Simulation summary

HSE predicts that Co<sub>6</sub>NbTa<sub>6</sub> (R-3m, No. 166) has a density of states N(E) averaged over approximately E<sub>F</sub> ± 0.4 eV of 0.676 states/eV per atom.
TM predicts that the point defect Si<sub>Al</sub> in Al<sub>2</sub>LaMgPt<sub>4</sub> (R-3m, No. 166) (1 out of 8) has a density of states N(E) averaged over approximately E<sub>F</sub> ± 0.4 eV of 0.381 states/eV per atom.
r2SCAN+rVV10 predicts that Al<sub>3</sub>Ni<sub>5</sub> (Cmmm, No. 65) has a density of states N(E) averaged over approximately E<sub>F</sub> ± 0.4 eV of 0.436 states/eV per atom.
r2SCAN+rVV10 predicts that N substituting for C (site 1 of 2) in Nb2TiC3 (C2/m) (1 in 18) has a density of states N(E) averaged over approximately E<sub>F</sub> ± 0.4 eV of 0.313 states/eV per atom.